When amorphous Hf0.73Sr0.27O1.73 is calculated with DFT-r2SCAN (remark: a learned potential made the glass), the static dielectric constant is 16.8.
When amorphous HfZrLaOxNy (Hf:Zr:La = 65:26:9, O:N = 85:15) is calculated with DFT-r2SCAN (remark: a learned potential made the glass), the static dielectric constant is 23.7.
We ran DFT-r2SCAN on amorphous Ta0.69Zn0.31O2.035 (remark: a learned potential made the glass) and found that its static dielectric constant is 17.5.
When amorphous In0.83Mg0.12Sn0.05O1.465 is calculated with DFT-r2SCAN (remark: a learned potential made the glass), the static dielectric constant is 15.3.